First-principles data

When the reaction [C4H9S]* + HfCl4 → Cl* + [C4H9S]HfCl3 at a full inhibitor layer of butanethiol (bound by BuSH + NH2* → C4H9S* + NH3; 3.8 per nm²) on (001)-oriented monoclinic HfO$_2$ with an aminated surface of 3.8 NH$_2$ bridges and 3.8 OH bridges per nm² (cell footprint 1.06 nm², gas pressure set to 10 Pa) is calculated with transition-state theory on HSE06-D3(BJ)//r²SCAN+rVV10 (remark: not checked against measurements; from a constrained structure, not a true saddle; the constraint may raise the top; the slab has a lower form; with estimated vibrations), the common logarithm of the forward reaction rate coefficient (per second, from the adsorbed state) at 250 °C is 2.5.
When the reaction Ru(tmm)(CO)3 → Ru(tmm)(CO)2* + CO (Ru(tmm)(CO)3 = tricarbonyl(trimethylenemethane)ruthenium) at a full inhibitor layer of phenol (bound by phenol + OH* → C6H5O* + H2O; 4.1 per nm²), less one molecule per cell, on a-SiO$_2$ with a surface OH coverage of 4.1 per nm² (cell footprint 1.45 nm², gas pressure set to 10 Pa) is calculated with transition-state theory on rev-vdW-DF2//r²SCAN+rVV10 (remark: not checked against measurements; from a constrained structure, not a true saddle; one patch of a glass that a learned potential made; the constraint may raise the top; the slab has a lower form; with estimated vibrations), the common logarithm of the forward reaction rate coefficient (per second, from the adsorbed state) at 250 °C is -16.0.
When the reaction InMe3 → InMe2* + Me* (InMe3 = trimethylindium) at a full inhibitor layer of aniline (bound by aniline → C6H6N* + ½ H2; 4.5 per nm²), less one molecule per cell, on pristine (100) surface of TiN (cell footprint 1.78 nm², gas pressure set to 10 Pa) is calculated with transition-state theory on rev-vdW-DF2//r²SCAN+rVV10 (remark: not checked against measurements; its electronic state is in doubt; with estimated vibrations), the common logarithm of the forward reaction rate coefficient (per second, from the adsorbed state) at 250 °C is 2.7.
We ran transition-state theory on rev-vdW-DF2//r²SCAN+rVV10 on the reaction WF6 → WF5* + F* at a full inhibitor layer of (dimethylamino)trimethylsilane (bound by SiMe3(NMe2) + H* → SiC3H9* + C2H7N; 2.7 per nm²) on a-Al$_2$O$_3$ with a surface OH coverage of 7.2 per nm² (cell footprint 1.11 nm², gas pressure set to 10 Pa) (remark: not checked against measurements; one patch of a glass that a learned potential made; the slab has a lower form; with estimated vibrations) and found that its common logarithm of the forward reaction rate coefficient (per second, from the adsorbed state) at 400 °C is 0.5.
We ran transition-state theory on rev-vdW-DF2//r²SCAN+rVV10 on the reaction MoO2Cl2 → MoO2Cl* + Cl* at a full inhibitor layer of acetic acid (bound by AcOH → C2H3O2* + ½ H2; 6.7 per nm²), less one molecule per cell, on clean (111) surface of copper (cell footprint 1.48 nm², gas pressure set to 10 Pa) (remark: not checked against measurements; a small barrier may precede the bound state; from a constrained structure, not a true saddle; the inhibitors move aside, over an unknown barrier; the top is only an upper limit; the top may be a constrained point on the way into the layer; with estimated vibrations) and found that its common logarithm of the forward reaction rate coefficient (per second, from the adsorbed state) at 400 °C is 6.6 and its log10 of forward reaction events per site per second at 400 °C, disregarding the reverse reaction is -0.3.
When the reaction [C4H9S]* + SiH(NMe2)3 → NMe2* + [C4H9S]SiH(NMe2)2 (SiH(NMe2)3 = tris(dimethylamino)silane) at a full inhibitor layer of butanethiol (bound by BuSH → C4H9S* + ½ H2; 6.1 per nm²) on clean (110) surface of tungsten (cell footprint 1.48 nm², gas pressure set to 10 Pa) is calculated with transition-state theory on rev-vdW-DF2//r²SCAN+rVV10 (remark: not checked against measurements; from a constrained structure, not a true saddle; with estimated vibrations), the common logarithm of the forward reaction rate coefficient (per second, from the adsorbed state) at 250 °C is -85.9.
When the reaction Ru(tmm)(CO)3 → Ru(tmm)(CO)2* + CO* (Ru(tmm)(CO)3 = tricarbonyl(trimethylenemethane)ruthenium) at a full inhibitor layer of (dimethylamino)dimethyl(octyl)silane (bound by SiMe2(nOct)(NMe2) → SiC12H28N* + ½ H2; 1.9 per nm²), less one molecule per cell, on bare Ru(0001) (1.57 nm² cell, gas at 10 Pa) is calculated with transition-state theory on optB88-vdW//r²SCAN+rVV10 (remark: not checked against measurements; from a constrained structure, not a true saddle; the rate leaves out the wait in a deeper state, so may be far too fast; the reference layer relaxed to a lower form; the top may be a constrained point on the way into the layer; with estimated vibrations), the common logarithm of the forward reaction rate coefficient (per second, from the adsorbed state) at 250 °C is 8.8, the log10(k$_{rev}$/s⁻¹) at 250 °C is -12.2 and the log10 of the reaction probability per impingement at T = 250 °C is -4.3.
We ran transition-state theory on ωB97M-V//r²SCAN+rVV10 on the reaction [C9H21NO3Si]H* + HfCl4 → [C9H21NO3Si]HfCl3* + HCl at a full inhibitor layer of (3-aminopropyl)triethoxysilane (bound by APTES → SiC9H22NO3* + H*; 1.7 per nm²) on amorphous Si3N4 with 4.3 NH2 and 4.3 NH per nm² (1.16 nm² cell, gas at 10 Pa) (remark: not checked against measurements; from a constrained structure, not a true saddle; its edge-sharing tetrahedra may be unusually reactive; one patch of a glass that a learned potential made; the products lie above the transition state; the reference layer relaxed to a lower form; the slab has a lower form; with estimated vibrations) and found that its common logarithm of the forward reaction rate coefficient (per second, from the adsorbed state) at 250 °C is -4.7.